Simulation summary

Formula, Symmetry, Case, Functional, Local magnetic moment on W [μ_B]
Ru, No. 194, "W solute atom at the (0001) surface, non-reconstructed (01-19) vicinal with terraces of mean width 10.5 Å bounded alternately by A and B steps, W dopant on Ru sites in the edge row of the close-packed A step (square-faceted riser), line density 1 per 8.1 Å of step", r²SCAN+rVV10 on rescaled PBEsol geometries, 0.0